Cs3K2AuAs2 (R-3m); PET-MAD-S 1.6 (machine-learned potential); G_Hill: 9.82 GPa; Hill-averaged Young's modulus: 25.13 GPa; elastic constant C11: 34.48 GPa; elastic constant C12: 12.20 GPa; elastic constant C13: 6.74 GPa; elastic constant C33: 51.75 GPa
BaPtP2 (P2/m), Cu_Pt defect, on 1 of 8 sublattice sites; hybrid DFT (HSE06); density of states N(E) averaged over approximately EF ± 0.4 eV: 0.120 states/eV per atom
PtCu2Al (I-4m2); v2-sregTM; density of states N(E) averaged over approximately EF ± 0.2 eV: 0.338 states/eV per atom; average electron speed at the Fermi level: 7.914 10⁵ m/s
(110)-oriented Li2O surface (P4_2/mnm), 12.1 Å thick film; HISS; theoretical minimum direct band gap: 3.814 eV